First-principles data

PBEsol+DMFT predicts that Pt substituting for Sn in MnCo2Sn (Fm-3m) (1 in 8) has a long-time d-shell moment in the paramagnet (maximum over sites) of 3.584 μ_B and a maximum instantaneous local moment of a d shell of 3.731 μ_B.